DFT results

MACE-MPA-0 (machine-learned potential) predicts that orthorhombic-I zirconia (Pbca) ([010]–[001] shear strain: +4.5%) has an energy relative to the unstrained cell of 7.374 meV/atom and a shear stress of 4.439 GPa.

rev-vdW-DF2 predicts that W₃Se₂Te₄ (P6̄m2) ((0001)-plane biaxial strain: -1%) has an energy relative to the unstrained cell of 2.759 meV/atom and a mean in-plane stress, positive in tension of -1.780 GPa.